DFT results

DD-RSH-CAM predicts that interstitial Cl in 3C-SiC (space group F-43m) has a distance from the Cl atom to its nearest neighbour, C (charge +1) of 1.66 Å and a distance from the Cl atom to its nearest neighbour, C (charge 0) of 1.67 Å.